Calculated properties

Task: estimate the r2SCANh result for NaBiS2 (R3m) (R3m order with 55% unlike pairs) (remark: doubtful: it includes the strain energy of another functional's geometry).
Answer: energy relative to the R3m order with 40% unlike pairs 18.36 meV/atom